We ran r2SCAN+rVV10 on rhombohedral perovskite CsGeCl₃ and found that its density ρ is 3.37 g cm⁻³, its energy above the lowest-energy combination of other phases is -16 meV/atom and its cohesive energy (E_coh) is 3.35 eV per atom. In the lab, CsGeCl3 (hexagonal) shows a density of 3.15 g/cm³ (298 K). We ran linear response in PBEsol on ThNb₂Si₂C in #123 and found that its total EPC strength is 0.45. When ZnSn4O2(BO3)2 in P-4 is calculated with an independent-particle absorption spectrum (r2SCAN, shifted to HSE06's gap), the refractive-index anisotropy at 589 nm is 0.114, the refractive index at 589 nm is 2.15 and the computed energy of the absorption threshold above the fundamental gap is 0.35 eV. When La6PbBi in Fm-3m is calculated with isotropic Eliashberg theory in PBEsol, the superconducting critical temperature Tc from the isotropic Eliashberg equations is 5.4 K. We ran r²SCAN on LaNiH6 in R-3m and found that its ω_max(Γ) without LO-TO splitting is 1748 cm-1, its min. optical phonon freq. is 125 cm-1 and its vibrational frequency of hydrogen moving in phase with its own copies is 1138 cm-1. When CaZn₂Al₃ in #191 is calculated with r²SCAN, the formation energy per atom is -0.2 eV per atom. When K₄MgCl₆ in #167 is calculated with r²SCAN, the total magnetic moment per atom is 0.0 μ_B/atom. When HgPSe2S in P-1 is calculated with rev-vdW-DF2, the computed bandgap energy is 0.9 eV.